Computed values

crystal  space group  case  theory  volume [Å³/atom]
Li2TlI3  P-4m2  at 4 GPa  DFT (r2SCAN)  29.5